Computed values

formula; case; functional; remark; segregation energy from the same sort of site in bulk NiSi (negative if bound) at the most stable site [eV]
C replacing Si at a (110) twin boundary in NiSi (MnP-type); 1.47 solute atoms per nm²; RPBE; not checked against measurements; -0.51